With r²SCAN+rVV10, we obtain for Sc2SiTe5 (space group C2/m) a ρ of 5.02 g/cm³, a signed distance to the hull of all other phases (positive above) of 29 meV atom⁻¹ and an E_coh per atom of 4.14 eV/atom.